formula & space group & case & theory & result \\
\hline
Ba$_{2}$AgCu & P2$_{1}$/m & - & PET-OMAD-S (machine-learned potential) & incompressibility 23 GPa \\
Mn$_{2}$Cl$_{2}$BrI & Cm & - & r²SCAN & largest local magnetic moment (spin contribution) 4.579 μB \\
Mg$_{3}$Cu$_{8}$Zn & Cm & Ag incorporated on the Cu sublattice (site 3 of 4), 1 in 24 & r²SCAN & D(E) averaged from about 0.4 eV below to about 0.4 eV above E$_{F}$ 0.359 states/eV per atom \\
UPdSn (10-10) & P6$_{3}$/mmc & 4.3 Å film & GGA-PBEsol & ⟨d$_{NN}$⟩ 2.749 angstrom; film thickness t from the outermost nuclear positions 2.975 angstrom; shortest interatomic contact 2.706 angstrom \\
Cd$_{4}$Al$_{15}$GeAs$_{16}$S$_{4}$ & R3m & - & HSEsol & theoretical E$_{LUMO}$ − E$_{HOMO}$ 0.000 eV \\
YbPtGe (001) & Pnma & 3.7 Å film & GGA-PBEsol & surface energy σ 1.29 J/m2 \\
HfZr$_{2}$S$_{3}$Se$_{3}$ & Cm & 2D sheet, 1 layer & r2SCAN+D3(BJ) & direction-averaged hole mass m$_{h}$ (harmonic mean) 0.229 m0 \\
Ni5AlSe2 & - & neutral Ni-on-Al antisite in a sheet, 32-atom cell & PBEsol+DMFT & maximum PM-phase persistent d-shell moment 0.652 μB; maximum equal-time d-shell moment 1.067 μB \\